First-principles data

Q: What does r2SCAN give for NaW2N2F7 [Cm]?
A: The formation enthalpy is -2.2 eV atom⁻¹.

Task: estimate the r2SCAN result for TlAgTa2O6 (thallium silver tantalum oxide) [Imm2].
Answer: formation enthalpy -2.3 eV atom⁻¹